First-principles data

According to r2SCAN+rVV10 on rev-vdW-DF2 geometries, an ordered monolayer of the phosphonic acid C12H24F3O3P (R-PO(OH)2 → RPO3H* + ½ H2, R = 12,12,12-trifluorododecyl) on unmodified TiN (100) surface (1-molecule cell, 3.74 molecules/nm²) (remark: this kind of calculation missed its lab check; such changes were mostly too negative) has a work function shift relative to the uncoated surface of 1.36 eV.